First-principles data

Compound & System & Functional & Remark & Segregation energy from its most stable site in bulk Ru (negative if bound) [eV] \\
\hline
hcp Ru asymmetric 77° GB (9 -5 -4 -3)/(-3 8 -5 -7) with interstitial O & ML-potential energy ranking 60 of 116 (1 = lowest energy), solute loading 1.09 atoms per nm² & PBEsol & not checked against measurements & -0.69 \\